Simulation summary

Within r2SCAN+rVV10, a loss peak (mostly the rock of CH3 bonded to N) in the infrared difference spectrum (after less before, reacting groups only, field normal to the surface, 20 cm-1 line width) of the step O-H* + (O)2Hf(NEtMe)2* → (O)3Hf(NEtMe)* + HNEtMe (earlier: Hf(NEtMe)4 binds at O-H and loses NEtMe as HNEtMe, then the grafted group loses NEtMe as HNEtMe to another O-H) on amorphous SiO2 with 4.1 OH/nm² (1.5 nm² cell) (remark: not checked against measurements; one small patch, and a learned potential made the glass; the product may have lower forms) is found to have a loss of infrared intensity per cell, expressed as that of a single line of equal height of 26 km/mol.